Computed values

Within r2SCAN, tetragonal LaCo<sub>2</sub>B<sub>2</sub> (I4/mmm, No. 139) is found to have a magnetic moment of 0.00 μB per atom. Within r2SCAN, tetragonal YMg<sub>4</sub>Pd<sub>2</sub> (P4<sub>2</sub>/mnm, No. 136) is found to have a formation energy of -0.49 eV per atom.